Simulation summary

DFT-r2SCAN run on triclinic copper manganese iridium oxide (Cu₃Mn₄IrO₁₂) [No. 1] finished: mass density = 6.68 g/cm³, energy above the convex hull of competing phases = 64 meV/atom, atomisation energy per atom = 4.74 eV atom⁻¹
DFT-HSE06 run on orthorhombic Ag₂NaSeI [No. 42] finished: calculated bandgap energy = 0.98 eV